Simulation summary

Crystal; System; Functional; Remark; Result
pre-reaction complex of the gas-phase silylation MoCl4 + SiHCl3 → Mo(SiCl3)Cl3 + HCl; 2S+1 = 3; ωB97X-D3(BJ); -; "hydrogen–chlorine distance for the bond that the reaction forms 3.07 Å; H-Cl MBO (bond formed on reaction) 0.00"
the transition state of the gas-phase protolysis BCl3 + NH3 → BCl2NH2 + HCl; singlet path; ωB97X-D3(BJ); -; "r_H–Cl (forming bond) 1.61 Å; Mayer bond order of the forming H-Cl bond 0.50"
H + GeCl2 → HCl + GeCl (abstraction, gas phase); -; ωB97X-D3(BJ); -; "length of the newly formed H–Cl bond in the second product 1.28 Å; Mayer bond order of the new H-Cl bond in the second product 0.99"
gas-phase protonolysis TS for HfCl4 + HCOOH → Hf(HCOO)Cl3 + HCl; via the spin-singlet route; ωB97X-D3(BJ); -; "r_H–Cl (forming bond) 1.31 Å; Mayer bond order of the forming H-Cl bond 0.89"
gas-phase protonolysis TS for MoOCl4 + HI → MoOCl3I + HCl; via the spin-singlet route; ωB97X-D3(BJ); -; "r_H–Cl (forming bond) 1.89 Å; Mayer bond order of the forming H-Cl bond 0.19"
gas-phase protonolysis TS for Al(CH3)2Cl + HCOOH → Al(HCOO)(CH3)2 + HCl; via the spin-singlet route; ωB97X-D3(BJ); -; "r_H–Cl (forming bond) 1.30 Å; Mayer bond order of the forming H-Cl bond 0.91"
HfCl4···HOSiH2OSiH2OH reactant complex on the gas-phase pathway to Hf(OSiH2OSiH2OH)Cl3 + HCl; "singlet; second reactant: a molecular model of a pair of neighbouring silanols; surface modeled: silica"; ωB97X-D3(BJ); -; "hydrogen–chlorine distance for the bond that the reaction forms 2.56 Å; H-Cl MBO (bond formed on reaction) 0.03"
MoCl5···Si(OH)(OSiH3)3 reactant complex leading to Mo(OSi(OSiH3)3)Cl4 and HCl in the gas phase; "doublet; second reactant: a molecular model of a lone silanol; surface modeled: silica"; ωB97X-D3(BJ); -; "hydrogen–chlorine distance for the bond that the reaction forms 2.76 Å; H-Cl MBO (bond formed on reaction) 0.00"
the transition state of the gas-phase protolysis MoO2Cl2 + H2O2 → MoO2(OOH)Cl + HCl; singlet path; ωB97X-D3(BJ); -; "r_H–Cl (forming bond) 1.48 Å; Mayer bond order of the forming H-Cl bond 0.58"
gas-phase adduct of RhCl3 with CH3OH preceding protonolysis to Rh(CH3O)Cl2 and HCl; in the singlet electronic state; ωB97X-D3(BJ); -; "hydrogen–chlorine distance for the bond that the reaction forms 2.45 Å; H-Cl MBO (bond formed on reaction) 0.05"
H + SiCl(CH3)3 → HCl + Si(CH3)3 (abstraction, gas phase); -; ωB97X-D3(BJ); -; "length of the newly formed H–Cl bond in the second product 1.28 Å; Mayer bond order of the new H-Cl bond in the second product 0.99"
the transition state of the gas-phase reaction MoCl5 + Si(NH2)4 → Mo(NHSi(NH2)3)Cl4 + HCl; "doublet path; second reactant: a molecular model of an amino group; surface modeled: silicon nitride"; ωB97X-V; another of the model's groups binds in the highest saddle, which may lie too low; "r_H–Cl (forming bond) 1.76 Å; Mayer bond order of the forming H-Cl bond 0.41"
activated complex in the gas-phase addition reaction between WO2Cl2 and HCl that gives WO(OH)Cl3; via the spin-singlet route; ωB97X-D3(BJ); -; "H-Cl distance (breaking bond) 1.56 Å; Mayer bond index of the breaking H···Cl bond 0.50; r_W–Cl (forming bond) 2.75 Å; Mayer bond order of the forming W-Cl bond 0.44; r_H–O (forming bond) 1.23 Å; Mayer bond order of the forming H-O bond 0.41"
the reactant complex of the gas-phase protolysis CuCl + HI → CuI + HCl; singlet; ωB97X-D3(BJ); -; "hydrogen–chlorine distance for the bond that the reaction forms 5.00 Å; H-Cl MBO (bond formed on reaction) 0.00"
the gas-phase addition WO2Cl2 + HCl → WO(OH)Cl3; -; ωB97X-D3(BJ); -; "r(H···Cl) in the product (cleaved bond) 3.26 Å; product Mayer bond order for the broken hydrogen–chlorine bond 0.00; W–Cl internuclear separation for the product's new bond 2.30 Å; MBO(W–Cl) for the new bond in the product 1.05; H–O internuclear separation for the product's new bond 0.96 Å; MBO(H–O) for the new bond in the product 0.93"
the reactant complex of the gas-phase reaction MoCl5 + HOSiH2OSiH2OH → Mo(OSiH2OSiH2OH)Cl4 + HCl; "doublet; second reactant: a molecular model of a pair of neighbouring silanols; surface modeled: silica"; ωB97X-D3(BJ); -; "hydrogen–chlorine distance for the bond that the reaction forms 2.60 Å; H-Cl MBO (bond formed on reaction) 0.00"
transition state for the gas-phase silylation reaction SiCl4 + SiHCl3 → Si2Cl6 + HCl; via the spin-singlet route; ωB97X-D3(BJ); -; "r_H–Cl (forming bond) 1.64 Å; Mayer bond order of the forming H-Cl bond 0.32"
the transition state of the gas-phase silylation Ti(CH3)Cl3 + SiH4 → Ti(SiH3)(CH3)Cl2 + HCl; singlet path; ωB97X-D3(BJ); -; "r_H–Cl (forming bond) 1.39 Å; Mayer bond order of the forming H-Cl bond 0.64"
transition state (TS) of HCl(g) + cyclo[NHSiH2NHSiH2](g) → NH2SiH2NHSiH2Cl(g); "singlet path; second reactant: a molecular model of a silazane ring of two Si; surface modeled: silicon nitride"; ωB97X-D3(BJ); -; "H-Cl distance (breaking bond) 2.03 Å; Mayer bond index of the breaking H···Cl bond 0.21; Si-N distance (breaking bond) 1.85 Å; Mayer bond index of the breaking Si···N bond 0.83; r_H–N (forming bond) 1.05 Å; Mayer bond order of the forming H-N bond 0.80"
RhCl(CO)2·HN(CH3)2 adduct preceding gas-phase protolysis to Rh(N(CH3)2)(CO)2 and HCl; in the singlet electronic state; ωB97X-D3(BJ); -; "hydrogen–chlorine distance for the bond that the reaction forms 2.39 Å; H-Cl MBO (bond formed on reaction) 0.07"
[HfCl4···HOSiH2OSiH2OH]‡ transition state on the gas-phase pathway to Hf(OSiH2OSiH2OH)Cl3 + HCl; "singlet path; second reactant: a molecular model of a pair of neighbouring silanols; surface modeled: silica"; ωB97X-D3(BJ); another of the model's groups binds in the highest saddle, which may lie too low; "r_H–Cl (forming bond) 1.40 Å; Mayer bond order of the forming H-Cl bond 0.71"
the transition state of the gas-phase protolysis MoCl5 + HI → MoCl4I + HCl; doublet path; ωB97X-D3(BJ); -; "r_H–Cl (forming bond) 1.70 Å; Mayer bond order of the forming H-Cl bond 0.31"
gas-phase protonolysis TS for NbCl5 + N2H4 → Nb(NH2NH)Cl4 + HCl; S = 0 pathway, step 2 of 2; ωB97X-D3(BJ); -; "hydrogen–chlorine distance for the bond that the reaction forms 1.70 Å; H-Cl MBO (bond formed on reaction) 0.45"
gas-phase protonolysis TS for WCl6 + HCOOH → W(HCOO)Cl5 + HCl; via the spin-singlet route; ωB97X-D3(BJ); -; "r_H–Cl (forming bond) 1.37 Å; Mayer bond order of the forming H-Cl bond 0.77"
gas-phase adduct of WCl5 with N2H4 preceding protonolysis to W(NH2NH)Cl4 and HCl; multiplicity = 2; ωB97X-D3(BJ); -; "hydrogen–chlorine distance for the bond that the reaction forms 2.54 Å; H-Cl MBO (bond formed on reaction) 0.03"
first-order saddle point on the gas-phase potential energy surface for SiCl3(CH2CH2CH3) + B(OH)(OSiH3)2 → SiCl2(CH2CH2CH3)(OB(OSiH3)2) + HCl; "singlet path; second reactant: a molecular model of boron's hydroxyl; surface modeled: silica"; ωB97X-D3(BJ); -; "r_H–Cl (forming bond) 1.78 Å; Mayer bond order of the forming H-Cl bond 0.32"
gas-phase adduct of InCl3 with HI preceding protonolysis to InCl2I and HCl; in the singlet electronic state; ωB97X-D3(BJ); -; "hydrogen–chlorine distance for the bond that the reaction forms 3.15 Å; H-Cl MBO (bond formed on reaction) 0.00"
gas-phase protonolysis TS for RhCl(CO)2 + HCOOH → Rh(HCOO)(CO)2 + HCl; via the spin-singlet route; ωB97X-D3(BJ); -; "r_H–Cl (forming bond) 1.38 Å; Mayer bond order of the forming H-Cl bond 0.76"
the reactant complex of the gas-phase reaction HCl + SiH(NH2)3 → H2 + SiCl(NH2)3; "singlet; second reactant: a molecular model of a hydride on nitride; surface modeled: silicon nitride"; ωB97X-D3(BJ); -; "d(H–Cl) for the bond broken by the reaction 1.34 Å; Mayer bond order of the H–Cl bond broken in the reaction 0.86; d(Si–H) for the bond broken by the reaction 1.49 Å; Mayer bond order of the Si–H bond broken in the reaction 0.96; H–H distance (bond formed in the reaction) 3.22 Å; MBO(H–H) for the bond made in the reaction 0.00"
gas-phase adduct of TiCl4 with HCOOH preceding protonolysis to Ti(HCOO)Cl3 and HCl; in the singlet electronic state; ωB97X-D3(BJ); -; "hydrogen–chlorine distance for the bond that the reaction forms 2.11 Å; H-Cl MBO (bond formed on reaction) 0.14"
gas-phase protonolysis TS for NbCl5 + HI → NbCl4I + HCl; via the spin-singlet route; ωB97X-D3(BJ); -; "r_H–Cl (forming bond) 1.64 Å; Mayer bond order of the forming H-Cl bond 0.35"
reactant complex of the gas-phase reaction HfCpCl3 + Si(OH)(CH3)(OSiH3)2 → Hf(OSi(CH3)(OSiH3)2)CpCl2 + HCl; "singlet; second reactant: a molecular model of a silanol beside a methyl; surface modeled: a low-k organosilicate"; ωB97X-D3(BJ); -; "hydrogen–chlorine distance for the bond that the reaction forms 2.27 Å; H-Cl MBO (bond formed on reaction) 0.08"